Simulation summary

crystal & space group & system & theory & remark & result \\
\hline
orthorhombic GeTe4Ti & No. 36 & sheet, 2 layers & LDA & - & electron affinity 4.49 eV \\
rhombohedral Br6K2LaRb & No. 146 & neutral lanthanum monovacancy (V_La), 40-atom cell, from the pure elements & AM05 & doubtful: it includes the strain energy of another functional's geometry & formation energy 10.86 eV \\
tetragonal Al11Hf5 & No. 99 & neutral hydrogen interstitial (H_i), 32-atom cell & rev-vdW-DF2 & - & density of states within about 0.4 eV of the Fermi level 0.348 states/eV per atom \\
W3Mo5N4 & Pmm2 & neutral Mo vacancy (site 2 of 5), 24-atom cell & r²SCAN & - & density of states within about 0.4 eV of the Fermi level 0.521 states/eV per atom \\
rhombohedral Co2Cu5(11-20) slab & No. 166 & 6.2 Å film & r²SCAN & - & magnetic moment 0.54 μB/atom \\
tetragonal CN2Ti3(100) slab & No. 129 & 6.0 Å film & MACE-MPA-0 (machine-learned potential) & - & surface energy 2.89 J/m2 \\
orthorhombic Bi2Ca2Cd(100) slab & No. 36 & 4.7 Å film & HSE03+SOC & - & computed band gap 0.56 eV \\
monoclinic K2Mn3S4 & No. 13 & neutral manganese monovacancy (V_Mn) (site 2 of 2), 36-atom cell & r²SCAN+rVV10 & not the ground state & net spin moment of the cell 53 μB; largest spin moment on one atom 4.315 μB \\